Simulation summary

Mn2Ti3S8 [C2/m, No. 12] by DFT (r2SCAN) -> CBM effective mass 0.88 m0
C8H12F6N4O6S2Zn [P-1, No. 2] by r²SCAN+rVV10 -> K0 12 GPa